First-principles data

compound; space group; case; theory; remark; result
fluorinated wurtzite ZnO(10-10), with 11.9 F per nm²; -; "B atom (in B2H6; bonded to 3 H, and to O of the surface) of reacted B2H6 (rearranged), coverage 0.75 per nm²"; r2SCAN on r2SCAN+rVV10 geometries; "the surface is metastable, as it has a lower form; other products may be lower"; "Bader charge of B (ground state) 1.98 e; Bader charge of B (with the core hole, counting its charge) 0.66 e; adsorbate's gain of Bader electrons with the core hole (which overstates the charge transfer) 0.56"
(111)-oriented CoSi2 with a bare surface ending in the atomic planes Si, Co, Si; -; B atom (bonded to 3 H, and to Si and Co of the surface) of intact adsorbed BH3, adsorption density 0.91 nm⁻²; r2SCAN on r2SCAN+rVV10 geometries; -; "Bader charge of B (ground state) 1.09 e; Bader charge of B (with the core hole, counting its charge) -0.68 e; adsorbate's gain of Bader electrons with the core hole (which overstates the charge transfer) 1.12"
Fe; Im-3m; interstitial B (B_{i}), ferromagnetic, energetically preferred site, B with 6 Fe neighbors; RPBE; -; "Bader charge of B -0.50 e; Bader volume of B 7.5 Å³; magnetic moment of B 0.16 μB; change in total magnetic moment from the perfect crystal -0.7 μB"
an extra B atom in amorphous WN; -; in one cell, at the highest saddle of the easiest endless path, with nearby atoms N 1.43, W 2.11, W 2.43, W 2.55, W 2.59, W 2.69 Å away; r²SCAN; a learned potential made the glass; "Bader charge of B 0.74 e; rough partial volume of B 5.6 Å³; largest displacement of a host atom (one of W) 0.32 Å"
Hf; P63/mmc; interstitial B (B_{i}), B at its preferred site, with 6 Hf in its coordination shell; r²SCAN; -; "Bader charge of B -2.15 e; Bader volume of B 14.8 Å³"
clean β-Si3N4(0001) slab; -; "B atom (in B2H5; bonded to 3 H and B, and to N of the surface; B-B 1.85 Å, B-surface N 1.54 Å) of reacted B2H6 (split into B2H5 (on N and Si) and H (on Si)), adsorption density 0.67 nm⁻²"; r2SCAN on r2SCAN+rVV10 geometries; "the surface is metastable, as it has a lower form; other products may be lower"; "Bader charge of B (ground state) 1.89 e; Bader charge of B (with the core hole, counting its charge) 0.27 e; adsorbate's gain of Bader electrons with the core hole (which overstates the charge transfer) 0.73"
c-BN; -; B on the N site (B_{N}), charge +4, atom: B with 3 N at 1.57 to 1.58 Å and 4 B at 1.87 to 2.06 Å, part of the defect; r²SCAN; -; "Bader charge of B (ground state) 1.25 e; change in the Bader charge of B (from the perfect crystal) -0.94 e"